First-principles data

With PBEsol on HSE06 geometries, we obtain for the Mg-Mg pair (Mg$_{Al}$–Mg$_{Al}$) in wurtzite aluminium nitride (charge 0, spin 1, about Cs symmetry, nucleus: Al with 4 N at 1.89 to 1.90 Å, 5.76 Å from the atom with the most spin) a quadrupole coupling eQVzz/h of ²⁷Al of 1.51 MHz and a net spin on the atom (in its Voronoi cell) of -0.002 electrons. With hybrid DFT (HSE06), we obtain for Na incorporated on the Al sublattice (Na$_{Al}$) in α-aluminium oxide (charge +1, spin 3/2, about C3 symmetry, nucleus: Al with 6 O at 1.85 to 1.97 Å, 2.92 Å from the atom with the most spin, mean of 3 alike) (remark: the ground state is unsure) a quadrupole coupling eQVzz/h of ²⁷Al of 1.20 MHz, a field-gradient asymmetry η of 0.26, a net spin on the atom (in its Voronoi cell) of -0.003 electrons, a net s spin on the atom (in its PAW sphere) of -0.001 electrons and a net p spin on the atom (in its PAW sphere) of -0.002 electrons.